Calculated properties

* CaPd9Sn2 (P4/mmm, no. 123): r²SCAN resistivity times mean free path along worst axis 23.4 ×10⁻¹⁶ Ω m²